r²SCAN predicts that a Ga atom (bonded to 4 O; 3.92 Å from the defect) at an O vacancy (charge 0; the missing O was bonded to 2 In and 1 Ga; nearest metals Ga at 1.1 Å, In at 2.0 Å, In at 3.0 Å, Zn at 3.2 Å and In at 3.6 Å) in amorphous InGaZnO4 (cooled at 270 K/ps) (remark: not checked against measurements; a learned potential made the glass; includes a lasting rearrangement of the glass; with the core hole its sign may differ) has a Ga 1s binding energy shift without final-state effects, relative to the Ga average in the defect-free film of -0.23 eV and a defect-induced initial-state shift in the Ga 1s binding energy of the same atom of -0.14 eV.